At the one-shot HSE06 on r2SCAN+rVV10 orbitals and geometries level, a free-standing (100) film of 6 cation layers cut from body-centred tetragonal (P42/mnm) ZnO (indexed on a 5.5 × 5.5 × 3.3 Å cell, 2×1 cell, with 4 H2O taken up on each face per 36 Å² cell) (remark: not checked against measurements; some molecules are loosely bound and turn easily; sensitive to the arrangement of H) shows an ionisation potential shift relative to the clean slab (measured from the bulk valence band maximum, averaged over the two faces) of -0.23 eV.

According to one-shot HSE06 on r2SCAN+rVV10 orbitals and geometries, a free-standing (001) film of 6 cation layers cut from θ (C2/m) Al2O3 (indexed on a 11.8 × 2.9 × 5.6 Å cell, 2×1 cell, with 3 H2O taken up on each face per 34 Å² cell) (remark: not checked against measurements; some molecules are loosely bound and turn easily; sensitive to the arrangement of H) has an ionisation potential shift relative to the clean slab (measured from the bulk valence band maximum, averaged over the two faces) of -2.98 eV.

According to HSE06 on r2SCAN+rVV10 geometries, a vacuum-separated ZrO2 (101) slab containing 4 cation planes and constructed from the non-centrosymmetric orthorhombic structure (space group Pca2_1) (polar along c, each face carrying 3 H2O per 37 Å² cell, with 1 H⁺ fewer on the positive face and 1 more on the negative face) (remark: not checked against measurements; the bare film is only metastable; sensitive to the arrangement of H) has an ionisation potential shift relative to the clean slab (measured from the bulk valence band maximum, averaged over the two faces) of -0.59 eV.

According to one-shot HSE06 on r2SCAN+rVV10 orbitals and geometries, a free-standing (110) film of 4 cation layers cut from α-PbO2-type (Pbcn) GeO2 (indexed on a 4.3 × 5.3 × 4.8 Å cell, with 3 H2O taken up on each face per 33 Å² cell) (remark: not checked against measurements; some molecules are loosely bound and turn easily; sensitive to the arrangement of H) has an ionisation potential shift relative to the clean slab (measured from the bulk valence band maximum, averaged over the two faces) of -0.44 eV.